Calculated properties

LDA gives La2MgO2 in I4/mmm a volume of 22.7 Å³/atom.